Q: What does DFT-r2SCAN give for an Y–Si defect pair (Y$_{\mathrm{Al}}$–Si$_{\mathrm{Al}}$) in aluminium nitride (q = +1)?
A: The QTAIM charge of a single N atom 1.2 Å away from the defect centre is -2.28 e, the QTAIM charge of a single N atom 2.3 Å away from the defect centre is -2.38 e, the QTAIM charge of a single N atom 2.4 Å away from the defect centre is -2.38 e, the N Bader charge averaged over 2 atoms located 2.7 Å from the center of the defect is -2.28 e, the QTAIM charge of a single N atom 3.2 Å away from the defect centre is -2.38 e and the QTAIM charge of a single N atom 3.3 Å away from the defect centre is -2.39 e.